Simulation summary

IrAl₃(112̄0) (P6₃/mmc) (slab thickness = 8.6 Å) was studied in DFT (PBE), where its work function φ equals 4.53 eV.